At the r²SCAN level, ScRh3Ge (scandium rhodium germanide) [P4/nmm, No. 129] shows a formation energy of -0.57 eV/atom.
At the r²SCAN level, La3OsO7 [Cmcm] shows a formation energy of -2.96 eV/atom.
According to r²SCAN, PtIn4 intermetallic [Im-3m, No. 229] has a formation energy of -0.19 eV/atom.
At the r²SCAN+rVV10 level, Mo2SiO7 [P2, No. 3] shows a formation energy of -2.35 eV/atom.